r2SCAN on HSE06 geometries predicts that a N substitutional on O (N_O) in bixbyite In2O3 (spin-1/2 center with charge 0 and roughly C1 symmetry) has a summed spin population Σρ(In) of 0.00 electrons, a summed spin population Σρ(N) of 0.81 electrons and a summed spin population Σρ(O) of 0.20 electrons.